Calculated properties

- Lu3Ga2Al2N7 (R3m): r²SCAN+SOC (remark: doubtful: it includes the strain energy of another functional's geometry) formation energy per atom -1.19 eV atom⁻¹
- Mg₄STe₅Zn₂ (P3m1, No. 156): HSE formation energy per atom -0.76 eV atom⁻¹
- ordered Ta₀.₅Nb₀.₅N (P-3m1, No. 164): AM05 (remark: doubtful: it includes the strain energy of another functional's geometry) formation energy per atom -1.31 eV atom⁻¹
- InPdSb₄ (P4/mmm, No. 123): HSE (remark: doubtful: it includes the strain energy of another functional's geometry) formation energy per atom -0.06 eV atom⁻¹
- Cl₆Ni₂Pb (P-31m, No. 162): DFT-LDA (remark: doubtful: it includes the strain energy of another functional's geometry) formation energy per atom -0.87 eV atom⁻¹
- Ruddlesden-Popper strontium orthostannate (I4/mmm, No. 139): RPA@r²SCAN formation energy per atom -2.69 eV atom⁻¹
- C₅H₃At₂N (Fmm2, No. 42): r²SCAN+D3(BJ) formation energy per atom 0.07 eV atom⁻¹
- Nb2Ir5Mn (Amm2): r²SCAN formation energy per atom -0.61 eV atom⁻¹